{"compound": "second TS in the oxidation of the Ga-As linkage of the Ga(OH)₂(H₂O)-AsH₂ GaAs cluster by H₂O₂ in aqueous solution", "system": "1 further explicit water, etchant at 1 mol/L, multistep oxidation; at this point: 3 H transfers", "method": "ωB97M-V/SMD//B3LYP-D4", "Ga-As Wiberg bond order (bond to the leaving group)": 0.78, "intrinsic atomic orbital charge on the central Ga [e]": 1.13, "intrinsic atomic orbital charge on the leaving As [e]": 0.09}
{"compound": "TS3 of Ga-As bond oxidation by aqueous Br₂ in the Ga(OH)₂(H₂O)-AsH₂ model cluster of GaAs", "system": "3 further explicit waters, etchant at 1 mol/L, multistep oxidation; at this point: Ga-Br forms, Ga-As breaks and As-Br breaks", "method": "ωB97M-V/SMD//B3LYP-D4", "Ga-As Wiberg bond order (bond to the leaving group)": 0.44, "Ga-Br Wiberg bond order (forming bond)": 0.33}